1. La2Co3RuGe4 (P-4m2): r²SCAN DOS within ~0.2 eV of E_F 0.571 states/eV per atom, spin polarization P close to the Fermi level 13.35 %, polycrystalline shear modulus in the Voigt-Reuss-Hill approximation 65.01 GPa, E_VRH 163.8 GPa, elastic tensor component C11 214.9 GPa, elastic tensor component C12 72.37 GPa